thermal ALD of CuAl2 on Al/Cu-terminated θ-CuAl2(101) from Cu(hfac)(vtms), then Al(CH3)2Cl, then H2, doses: 10 Pa for 2 s then 100 Pa for 10 s then 100 Pa for 10 s, with 5 s purges, hfac: hexafluoroacetylacetonate, vtms: vinyltrimethylsilane, SiC5H12 by a mean-field microkinetic model on r2SCAN+rVV10//rev-vdW-DF2 (worse than guessing on published processes) (remark: this model missed its lab check; the precursor already loosens a ligand as it lands; the model has no sink for the precursor's carbon, so any that stays limits growth; some by-products' volatility is assumed; saturation is unsure, as dense layers rebuild the surface; no growth of CuAl2, with solid AlF3 favoured; that may be false, as this functional puts deposition too far uphill) → net Al GPC at 100 °C 0.00 atoms/nm², net Cu GPC at 100 °C 0.00 atoms/nm²
thermal ALD process for NiAl with Ni(CH2CHCH2)2 as the first precursor and AlH(CH3)2 as the second reactant on Al-terminated NiAl(100), doses: 10 Pa for 2 s then 100 Pa for 10 s, with 5 s purges by a mean-field microkinetic model on optB88-vdW//rev-vdW-DF2 (worse than guessing on published processes) (remark: this model missed its lab check; growth from the precursor alone may be false; the model has no sink for the precursor's carbon, so any that stays limits growth; saturation is unsure, as dense layers rebuild the surface; the cycles deposit an excess of the co-reactant's metal, off the film's composition, with solid C favoured; the co-reactant alone keeps depositing its own metal) → net Al GPC at 400 °C 180000 atoms/nm², net Ni GPC at 400 °C 0.16 atoms/nm²
thermal ALD of RuAl on Al/Ru-terminated RuAl(110) from [RuCl2(CO)3]2, then AlH(CH3)2, doses: 10 Pa for 2 s then 100 Pa for 10 s, with 5 s purges by a mean-field microkinetic model on RPBE//rev-vdW-DF2 (worse than guessing on published processes) (remark: this model missed its lab check; growth from the precursor alone may be false; the model has no sink for the precursor's carbon, so any that stays limits growth; saturation is unsure, as dense layers rebuild the surface; no growth of RuAl, with solid C favoured; that may be false, as this functional puts deposition too far uphill) → net Al GPC at 400 °C 0.00 atoms/nm², net Ru GPC at 400 °C 0.00 atoms/nm²
thermal ALD of Al3Ti on Al-terminated Al3Ti(110) from Ti(CH3CH(CH3)O)4, then Al(N(CH3)2)3, then H2, doses: 10 Pa for 2 s then 100 Pa for 10 s then 100 Pa for 10 s, with 5 s purges by a mean-field microkinetic model on optB88-vdW//rev-vdW-DF2 (worse than guessing on published processes) (remark: this model missed its lab check; the model has no sink for the precursor's carbon, so any that stays limits growth; saturation is unsure, as dense layers rebuild the surface; no growth of Al3Ti, with solid TiC favoured; that may be false, as this functional puts deposition too far uphill; not yet steady) → net Al GPC at 300 °C 0.017 atoms/nm²
thermal TiAl ALD on the Al-terminated (110) face of γ-TiAl with TiCl4 as the first reactant, AlCl3 as the second and H2 as the third, doses: 10 Pa for 2 s then 100 Pa for 10 s then 100 Pa for 10 s, with 5 s purges by a mean-field microkinetic model on optB88-vdW//rev-vdW-DF2 (worse than guessing on published processes) (remark: this model missed its lab check; saturation is unsure, as dense layers rebuild the surface; no growth of TiAl, with solid Ti7Cl16 favoured; that may be false, as this functional puts deposition too far uphill; not yet steady) → net Al GPC at 100 °C 0.0093 atoms/nm², net Ti GPC at 100 °C -0.011 atoms/nm²
thermal ALD of Al3Sc on Al/Sc-terminated Al3Sc(111) from Sc(Me-amd)Cp2, then Al(CH3)2Cl, then H2, doses: 10 Pa for 2 s then 100 Pa for 10 s then 100 Pa for 10 s, with 5 s purges, Me-amd: N,N'-dimethylacetamidinate by a mean-field microkinetic model on rev-vdW-DF2 (worse than guessing on published processes) (remark: this model missed its lab check; the model has no sink for the precursor's carbon, so any that stays limits growth; saturation is unsure, as dense layers rebuild the surface; no growth of Al3Sc, with solid AlN favoured; that may be false, as this functional puts deposition too far uphill; the co-reactant alone keeps depositing its own metal; not yet steady) → net Al GPC at 300 °C 0.065 atoms/nm², net Sc GPC at 300 °C 0.022 atoms/nm²
thermal ALD of CuAl on Al/Cu-terminated η2-CuAl(001) (axes b < c < a) from Cu(acac)2, then Al(C2H5)3, doses: 10 Pa for 2 s then 100 Pa for 10 s, with 5 s purges, acac: acetylacetonate by a mean-field microkinetic model on r2SCAN+rVV10//rev-vdW-DF2 (worse than guessing on published processes) (remark: this model missed its lab check; growth from the precursor alone may be false; the precursor already loosens a ligand as it lands; the model has no sink for the precursor's carbon, so any that stays limits growth; saturation is unsure, as dense layers rebuild the surface; no growth of CuAl, with solid Al2O3 favoured; that may be false, as this functional puts deposition too far uphill) → net Al GPC at 100 °C 0.00 atoms/nm², net Cu GPC at 100 °C 0.00 atoms/nm²
thermal ALD Ni2Al3 on an Al-terminated Ni2Al3 (10-11) substrate, with a Ni(C5H4C2H5)2 dose followed by an Al(C2H5)3 dose, doses: 10 Pa for 2 s then 100 Pa for 10 s, with 5 s purges by a mean-field microkinetic model on RPBE//rev-vdW-DF2 (worse than guessing on published processes) (remark: this model missed its lab check; the model has no sink for the precursor's carbon, so any that stays limits growth; the cycles deposit an excess of the co-reactant's metal, with solid Al4C3 favoured; the co-reactant alone keeps depositing its own metal; not yet steady) → net Al GPC at 200 °C 7.2 atoms/nm², net Ni GPC at 200 °C 0.00 atoms/nm², net Al GPC at 300 °C 160 atoms/nm², net Ni GPC at 300 °C 0.00 atoms/nm²